Computed values

Task: estimate the HSE06 with spin–orbit coupling result for p-type carriers in CuGaTeSe [I212121].
Answer: thermoelectric power at 600 K and a carrier density of 1e+18 cm⁻³ 553 μV/K, thermoelectric power at 600 K and a carrier density of 1e+19 cm⁻³ 358 μV/K, thermoelectric power at 600 K and a carrier density of 1e+20 cm⁻³ 184 μV/K and thermoelectric power at 600 K and a carrier density of 1e+21 cm⁻³ 78 μV/K

Q: What does r2SCAN give for aluminium orthovanadate [P-1]?
A: The wavenumber shift per unit pressure of the highest-lying mode is 5.1 cm-1/GPa, the −d ln ω_max/d ln V is 0.58, the lowest Grüneisen parameter among modes from 50 cm-1 upward is -1.6 and the bulk modulus B is 119 GPa.

Q: What does r2SCAN give for η2-CuAl (at 300 K)?
A: The 50% quantile of the κL-weighted phonon frequency distribution is 61 1/cm and the 90% quantile of the κL-weighted phonon frequency distribution is 142 1/cm.

Q: What does r2SCAN+U and r2SCAN give for BaNiO2 [Cmcm]?
A: The Raman shift Δν̃ of the most intense peak is 343 1/cm, the % of total integrated Raman intensity in the dominant peak is 60, the absolute Raman efficiency of the dominant peak is 950 ×10⁻⁹ per cm per sr, the total Raman scattering efficiency S is 1600 ×10⁻⁹ per cm per sr and the ⟨ε∞⟩ is 4.58.

Q: What does r2SCAN give for Sr3MgGe2 [Ibam]?
A: The square root of the a-axis mean-square displacement of Ge at 298 K is 0.109 Å, the rms displacement u_rms of Ge along [010] at T = 298 K is 0.113 Å and the root mean square atomic displacement (Ge, ∥ c, 298 K) is 0.116 Å.

Task: estimate the r2SCAN with spin–orbit coupling result for electrons in Zn2SnSiP4 [I-4].
Answer: thermoelectric power at 300 K and a carrier density of 1e+18 cm⁻³ -392 μV/K, thermoelectric power at 300 K and a carrier density of 1e+19 cm⁻³ -205 μV/K, thermoelectric power at 300 K and a carrier density of 1e+20 cm⁻³ -82 μV/K and thermoelectric power at 300 K and a carrier density of 1e+21 cm⁻³ -54 μV/K

Task: estimate the r2SCAN with spin–orbit coupling result for p-type carriers in magnesium metasilicate post-perovskite [Cmcm].
Answer: thermoelectric power at 300 K and a carrier density of 1e+18 cm⁻³ 764 μV/K, thermoelectric power at 300 K and a carrier density of 1e+19 cm⁻³ 566 μV/K, thermoelectric power at 300 K and a carrier density of 1e+20 cm⁻³ 371 μV/K and thermoelectric power at 300 K and a carrier density of 1e+21 cm⁻³ 195 μV/K

Q: What does PBEsol with spin–orbit coupling give for La3Te2S [P-3m1]?
A: The plasma energy ħω_p is 3.8 eV, the Fermi velocity vF (rms) is 0.48 ×10⁶ m/s, the D(EF) including both spins is 0.69 per eV per atom, the total e–ph coupling constant is 0.37, the λtr is 0.42 and the phonon energy at which the cumulative transport electron-phonon coupling reaches half its total is 11 meV.